DFT results

DD-RSH-CAM predicts that tetragonal sodium cadmium phosphate (NaCdPO₄) [I4̄, No. 82] (under biaxial strain of -1.5% in the (100) plane) has a calculated Eg^dir of 8.428 eV.
PBEsol+D3(BJ)-ATM predicts that cubic NaBaIrH₆ [F4̄3m, No. 216] has a calculated Eg^dir of 3.167 eV.
rVV10 gives triclinic PdSe₂Br₂Cl₄ [P1̄, No. 2] a calculated Eg^dir of 1.435 eV.
r²SCAN predicts that tetragonal BeMg₄S₅ [I4̄m2, No. 119] has a calculated Eg^dir of 4.017 eV.
B1WC gives orthorhombic MgGeZn₂O₄ [Pmm2, No. 25] (constrained to the MgSnZn₂O₄ lattice) a calculated Eg^dir of 3.291 eV.
HSE gives BeCdZn2S4 [I-42m] a calculated Eg^dir of 3.449 eV.
r²SCAN predicts that monoclinic ordered InP₀.₆As₀.₂Sb₀.₂ [Cm, No. 8] (under biaxial strain of +0.75% in the (001) plane) has a calculated Eg^dir of 0.290 eV.
r2SCAN+SOC gives tetragonal LiCu₂VSe₄ [P4̄2m, No. 111] a calculated Eg^dir of 1.017 eV.